First-principles data

At the optB88-vdW//rev-vdW-DF2 level, HCN* → CN* + H* on the Si-terminated Mo3Si(110) surface (remark: not checked against measurements) shows a ΔE_r (each adsorbed species calculated separately) of 0.78 eV.
According to rev-vdW-DF2, the reaction HiPr-amd* → iPr-amd* + H* on Cu(111) (HiPr-amd: N,N'-diisopropylacetamidine, iPr-amd: N,N'-diisopropylacetamidinate) (remark: not checked against measurements) has a ΔE_r (each adsorbed species calculated separately) of 0.19 eV.
At the optB88-vdW//rev-vdW-DF2 level, conversion of the ring species cyclo[C(CHCH2)CCHCHCH]* to cyclo[C(CHCH2)CCCHCH]* with release of H* onto Ru(10-15) (remark: not checked against measurements) shows a ΔE_r (each adsorbed species calculated separately) of -0.01 eV.
According to optB88-vdW//r2SCAN+rVV10, the reaction Ru(chd)(CO)3 → Ru(chd)(CO)2* + CO* (Ru(chd)(CO)3 = tricarbonyl(1,3-cyclohexadiene)ruthenium) on clean W(110) (1.13 nm² cell) (remark: not checked against measurements) has a reaction energy from the separated reactants to the adsorbed products of -4.88 eV.
At the optB88-vdW//r2SCAN+rVV10 level, the reaction MoO2Cl2 → MoO2Cl* + Cl* at a full inhibitor layer of butylphosphonic acid (bound by BuPO3H2 → PC4H10O3* + ½ H2; 5.9 per nm²), less one molecule per cell, on clean Mo(110) (1.54 nm² cell) (remark: not checked against measurements; other bonds change too; the reference layer relaxed to a lower form) shows a reaction energy from the separated reactants to the adsorbed products of -0.81 eV.
At the r2SCAN+rVV10 level, the reaction Si-CH3 + NH3 → Si-NH2 + CH4 of one molecule with one Si-CH3 bond in non-crystalline SiC hydrogenated to 42 at.% H (cell formula Si40C44H60) (at one 1.87 Å bond picked for a low transition state, with the attacked Si bonded to 1 H and 3 C, and the leaving C to 3 H and 1 Si at angles of 107°, 112° and 114° to the bond) (remark: this method missed its lab check on reaction energies; the glass is a bond-switching model) shows a ΔE_rxn (vs. free molecule + empty glass, by-product removed to the gas phase, negative = favourable) of -0.63 eV.
According to ωB97M-V//r2SCAN+rVV10, the reaction MoO2Cl2 → MoO2Cl* + Cl* on hydroxylated monoclinic ZrO2(-111), with 4.5 bridging OH per nm² (1.33 nm² cell) (remark: not checked against measurements; other bonds change too) has a reaction energy from the separated reactants to the adsorbed products of -2.58 eV.
According to RPBE//rev-vdW-DF2, the dissociation of adsorbed SiCl2F2 into adsorbed SiClF2 and Cl on the Co/Si-terminated CoSi(100) surface (remark: not checked against measurements; an adsorbed state has a lower form, perhaps behind a barrier) has a ΔE_r (each adsorbed species calculated separately) of -0.92 eV.
According to HSE06-D3(BJ)//r2SCAN+rVV10, the reaction BH3(g) → BH2* + H* (dissociative adsorption) at two bonded surface atoms (bare Si and bare Si) on otherwise H-passivated Si(110) surface (1.25 nm² cell) (remark: not checked against measurements) has a reaction energy from separated reactants to product of -2.18 eV.
According to RPBE//rev-vdW-DF2, the decomposition of surface-bound SiHCl2 to surface-bound SiCl2 and hydrogen adatom on Ni(111) (remark: not checked against measurements) has a ΔE_r (each adsorbed species calculated separately) of -0.73 eV.
At the ωB97M-V//r2SCAN+rVV10 with a CCSD(T) cluster correction level, the reaction O-H* + Si2H6 → O-SiH3* + SiH4 on SiOCH model surface of methylated a-SiO2 (2.8 Si-CH3/nm², 1.4 OH/nm²) (1.45 nm² cell) (remark: not checked against measurements; one patch of a glass that a learned potential made; the slab may have a lower form) shows a reaction energy from the separated reactants to the adsorbed products of -1.36 eV, a reaction energy from the separated reactants to the separated products of -1.23 eV and an E_des of the gaseous product of 0.13 eV.
At the ωB97M-V//r2SCAN+rVV10 with a CCSD(T) cluster correction level, the reaction SiH2CH3* → SiH* + CH4(g) (elimination from an adsorbed fragment; the group's CH3 leaves with one of its own H atoms) at two bonded surface atoms (Ge-SiH2CH3 and Ge-H) on otherwise H-passivated Si(110) surface (1.25 nm² cell) (remark: not checked against measurements) shows an energy of reaction to the separated products of 1.99 eV, a reaction energy with products still adsorbed of 1.82 eV and a desorption energy of the gas-phase product of 0.17 eV.
At the RPBE//rev-vdW-DF2 level, the reaction Ti(NH2)Cl2* → Ti(NH2)Cl* + Cl* on N/Ti-terminated TiN(100) (remark: this method puts whole depositions too far uphill) shows a ΔE_r (each adsorbed species calculated separately) of 0.55 eV.
According to RPBE//rev-vdW-DF2, the elementary step Al(N(CH3)2)2(Me-amd)* → Al(N(CH3)2)(Me-amd)* + N(CH3)2* over RhAl(110) with mixed Al/Rh termination (Me-amd: N,N'-dimethylacetamidinate) (remark: this method puts whole depositions too far uphill) has a ΔE_r (each adsorbed species calculated separately) of -0.64 eV.
According to r2SCAN+rVV10//rev-vdW-DF2, the reaction CH3NH* → CH2NH* + H* on Si-terminated tetragonal WSi2(112) (remark: not checked against measurements) has a ΔE_r (each adsorbed species calculated separately) of 0.12 eV.
According to RPBE//rev-vdW-DF2, Al(CH3CH(CH2)CH3)(CH3)* → Al(CH3)* + CH3CH(CH2)CH3* on the Al-terminated Al3Ti(110) surface (remark: this method puts whole depositions too far uphill) has a ΔE_r (each adsorbed species calculated separately) of -0.06 eV.